First-principles data

Q: What does r2SCAN+D4 give for InGa3Se2S2 (P3m1)?
A: The mean electron mass is 0.17 m_e.

Task: estimate the PET-OMat-S (machine-learned potential) result for Cd4S6Si (#9) (+1.5% shear strain between [010] and [001]).
Answer: energy relative to the unstrained cell 0.333 meV/atom and shear stress 0.288 GPa